Calculated properties

Within optB86b-vdW, a bilayer of H-MoSTe (Te-Mo-S from the bottom) on H-MoSTe (S-Mo-Te from the bottom) in AbA BaB stacking (sites lettered from the bottom, anions in capitals) (remark: not checked against measurements) is found to have an interlayer shear mode frequency in the rigid-layer approximation of 21.2 cm⁻¹ and a LB mode frequency (rigid-layer approximation) of 29.8 cm⁻¹.

Within HSE06+D3(BJ), a near-interface Al-O bond in amorphous Al₂O₃/SnO(001) (1.5 Å into the amorphous Al2O3 from interface 1, total charge 0, reaction: Al-O + H2 → Al-H + H-O) (remark: one path at one site in one model; not checked against measurements) is found to have a barrier for the forward reaction of 0.39 eV, an activation energy of the reverse reaction of 0.63 eV and a reaction energy (negative = exothermic) of -0.24 eV.

Within r²SCAN, Rh on Al's site in GaAl3P4 [P-43m] (an ordered alloy) (remark: this charge state isn't settled) is found to have a nearest-neighbour Rh–P distance, charge state 0 of 2.32 Å and an off-centre displacement of the Rh atom at charge 0 of 0.00 Å.

Within r2SCAN+rVV10, a supported Zn_3 cluster on NH₂- and NH-covered β-Si₃N₄(101̄0) (4.5 and 4.5 per nm², respectively) (lowest-energy geometry found, no chemical reaction with the support) (remark: this method missed its lab check) is found to have a binding energy per atom relative to isolated adatoms (positive = bound) of 0.26 eV, an adatom detachment energy (one atom, final state an isolated adatom) of 0.64 eV, an E/atom above the bulk metal of 1.19 eV and a mean adsorption energy per atom relative to free atoms (positive = exothermic) of 0.50 eV.

C on As's site next to Ga on As's site in zinc-blende GaAs [F-43m] (charge 0, spin 1/2, about Cs symmetry, nucleus: Ga with 3 As at 2.41 to 2.48 Å and 1 Ga at 2.52 Å, 2.52 Å from the atom with the most spin, mean of 2 alike) was studied in HSE (remark: probably depends on the cell's size; the isotropic part lacks core polarization), where its ⁶⁹Ga isotropic hyperfine coupling equals 163 MHz and its dipolar hyperfine coupling T(⁶⁹Ga) (A∥ = A_iso + 2T) equals 44.6 MHz.

Within HSE, Ni on Sn's site in rutile SnO2 [P42/mnm] (charge -1, spin 3/2, about D2h symmetry, nucleus: O with 3 Sn at 2.06 to 2.07 Å, 4.65 Å from the atom with the most spin, mean of 2 alike) (remark: the ground state is unsure) is found to have a principal component of A(¹⁷O) with the smallest absolute value of -1.35 MHz, an intermediate-magnitude principal value of the ¹⁷O hyperfine tensor of -1.45 MHz, a principal component of A(¹⁷O) with the largest absolute value of -3.05 MHz and a core spin-polarisation contribution to A_iso(¹⁷O) of 0.35 MHz.

Within HSE06-D3(BJ)//r2SCAN+rVV10 with a CCSD(T) cluster correction, the reaction O-AlEt2* + N2H4 → O-AlEt(NHNH2)* + C2H6 (co-reactant's ligand exchange; following O-H* + AlEt3 → O-AlEt2* + C2H6; the grafted Al is bonded to one O and one OH of the surface) on hydroxylated α-cristobalite SiO₂(101) (single silanols, 4.9 OH/nm²) (1.63 nm² surface cell) (remark: not checked against measurements) is found to have an E(separated products) − E(separated reactants) of -0.58 eV, a reaction energy ΔE from non-interacting reactants to adsorbed products, desorption not included of -0.82 eV and an E_des of the gas-phase product of 0.24 eV.

Within G0W0@ωB97X-D3(BJ)//ωB97X-D3(BJ), gaseous RuMe(CO) (name: carbonyl(methyl)ruthenium) (remark: not checked against measurements) is found to have a binding energy of occupied level 1 counted down from the HOMO, degenerate levels counted once of 7.5 eV, a binding energy of occupied level 2 counted down from the HOMO, degenerate levels counted once of 8.0 eV, a binding energy of occupied level 3 counted down from the HOMO, degenerate levels counted once of 8.2 eV, a binding energy of occupied level 4 counted down from the HOMO, degenerate levels counted once of 8.5 eV, a binding energy of occupied level 5 counted down from the HOMO, degenerate levels counted once of 8.9 eV and a binding energy of occupied level 6 counted down from the HOMO, degenerate levels counted once of 10.1 eV.

Within LDA on r2SCAN+rVV10 geometries, a free-standing θ-Al₂O₃(010) slab (C2/m) with 10 cation layers (indexing cell 11.8 Å × 2.9 Å × 5.6 Å, H₂O uptake of 6 per 64 Å² per side) (remark: not checked against measurements) is found to have a formation energy from bulk corundum (α, R3̄c) and free H₂O molecules at 0 K of -31.0 meV per cation and a polymorph energy difference, parent bulk minus α (corundum, R3̄c) of 127.8 meV per cation.

Within RPBE//rev-vdW-DF2, the reaction AlI3* → AlI2* + I* on Al-terminated γ-TiAl(110) precovered with 3.7 CH3CH(CH3)O per nm² (1.37 nm² surface supercell) (remark: the saddle has no imaginary mode on a rigid slab; the layer rearranges into a higher form than its reference, and a lower one may exist; the search may have missed a lower arrangement of the layer; the barrier may be too low, as DFT didn't follow the whole path; an earlier saddle may be higher; the clean surface's value is doubtful) is found to have a transition-state energy relative to that on the clean surface, both referenced to the gas phase of 3.37 eV.

Within harmonic transition-state theory on rev-vdW-DF2, the reaction Ir(cyclo[CH₂CHCHCHCHCH])(EtCp)* → Ir(EtCp)* + cyclo[CH₂CHCHCHCHCH]* on Ir(100) (remark: this method missed its lab check on barriers; an adsorbate's ring lies on the surface, and has nearly left its metal) is found to have a log10(k_f/s⁻¹) at 200 °C of 5.1, a log10(k_f/s⁻¹) at 300 °C of 6.4 and a log10(k_f/s⁻¹) at 400 °C of 7.4.

polar orthorhombic (Pca21) HfO₂ with Ce on 12.5% of the cation sites (biaxially strained (-2%) (001) film, one Hf₂₈Ce₄O₆₄ special quasi-random supercell, monodomain state, direction 1 the long axis and direction 3 the polar axis, with P measured from fluorite) was studied in GGA-PBEsol (remark: not checked against measurements), where its piezoelectric tensor element e33 equals -0.82 C/m², its piezoelectric tensor element e31 equals -0.68 C/m², its piezoelectric tensor element e32 equals -1.28 C/m², its piezoelectric tensor element e15 equals 0.06 C/m² and its piezoelectric tensor element e24 equals 0.81 C/m².

A tin atom occupying an yttrium lattice site (Sn(Y)) in C-type Y₂O₃ (yttrium site having 6 oxygen neighbours, mean distance 2.28 Å, excess of spin-up over spin-down worth 0 μB at charge -1 and 1 μB at charge -2) was studied in HSE (remark: one charge is never the lowest (negative U); the host also self-traps holes; such energies were too low in their lab check), where its classical (Franck-Condon) emission energy for radiative hole capture at charge -2 equals 3.96 eV.

C substituting for N at the Σ5 (210)[001] symmetric tilt grain boundary in rock-salt TiN (one solute atom per 0.80 nm²) was studied in GGA-PBEsol (remark: not checked against measurements), where its ΔE_seg for the lowest-energy segregation site, bulk TiN substitutional reference (negative = attractive) equals -0.04 eV.

the polar Pca2₁ phase of HfO₂ with 6.25 cat.% Y and 3.12 cat.% W (stress-free, single Hf₂₉Y₂WO₆₄ special quasirandom structure, collective polarization reversal through the Pbcm intermediate with oxygen crossing the cation planes) was studied in HSE06 on r2SCAN+rVV10 geometries (remark: not checked against measurements), where its ferroelectric switching barrier equals 193.2 meV per formula unit.

Within ωB97X-D3(BJ), the gas-phase protolysis TaH3Cp2 + CH3CH2OH → TaH3(CH3CH2O)Cp + CpH is found to have a distance between the newly bonded Ta and O atoms in the first product of 1.87 Å, a Mayer bond order between the newly bonded Ta and O atoms in the first product of 1.16, a q_Ta (Hirshfeld, product 1) of 0.41 e, a H-C bond length in the second product (bond formed by the reaction) of 1.11 Å and a Mayer's bond order for the new hydrogen-carbon bond in the second-listed product of 0.92.

Ru₅₀Ti₅₀ as a non-crystalline solid (prepared by the melt-quenching technique) was studied in GGA-PBEsol (remark: a learned potential made the glass), where its N(E_F) equals 0.82 states/(eV atom).

aqueous [Fe(C8H4O4)(H2O)4]⁺ (octahedral, sextet, ligand bound by 2 carboxyl O; ligand, in any protonation state: phthalate) was studied in B3LYP-D4/C-PCM with no outer waters, where its maximum harmonic frequency ω_max equals 3811 cm⁻¹.

Within r²SCAN, the carbon-chlorine pair (C(Si)–Clᵢ) in Si (total magnetization (μB): 0 for q = +1, 1 for q = 0) is found to have a configuration coordinate displacement ΔQ for the +1/0 transition of 1.47 amu^½ Å and a ΔR_max between charge states +1 and 0 of 0.20 Å.

a slab model of the orthorhombic Pca21 HfO₂ (010) surface (free-standing, 6 cation layers) (polarization axis c, -3% applied biaxial strain, adsorbate-free) was studied in LDA on r2SCAN+rVV10 geometries (remark: not checked against measurements; it may have no barrier to the lower form; only metastable), where its surface formation energy (mean of both faces, relative to the equally strained crystal) equals 2.34 J/m^2, its excess energy over the strain-free bulk monoclinic polymorph (P21/c) equals 691.2 meV per cation and its absolute vacuum-level difference between the two surfaces equals 0.00 eV.

zinc blende BeO doped with 41.7% Mg on the cation sites (zero pressure, one Be₂₈Mg₂₀O₄₈ SQS) was studied in GGA-PBEsol (remark: the same calculation in HSE06 missed its lab check), where its computed energy gap (counting any defect levels) equals 4.68 eV.

the cyclo[CH₂CHCHCH₂CHCHCHCH] surface species on rhodium (100) was studied in optB88-vdW//rev-vdW-DF2 (remark: the same calculation in rev-vdW-DF2 missed its lab check), where its adsorbate binding energy (negative = attractive) equals -3.57 eV and its formation energy w.r.t. CH₄(g) + H₂(g) equals 5.80 eV.

the aq. reaction producing CH₃COOH + SiH₂(OH)(NH₂) from CH₃C(O)OOH + SiH₃(NH₂) (purely implicit solvation in pure water, undissociated molecules at 1 M) was studied in PBE0-D3(BJ)/SMD//B3LYP-D4 (remark: checked against only a few measurements), where its free-energy change ΔG from reactants to products at 25 °C equals -433.8 kJ/mol.

Within PBEsol on HSE06 geometries, the hafnium-hydrogen pair (Hf(Al)–Hᵢ) in aluminum nitride (AlN) (charge -1, spin 1/2, about C1 symmetry, nucleus: Al with 4 N at 1.87 to 1.90 Å, 5.25 Å from the atom with the most spin) is found to have a ²⁷Al quadrupolar coupling constant of 2.09 MHz and a spin-up minus spin-down electron count in the atom's Voronoi cell of 0.011 electrons.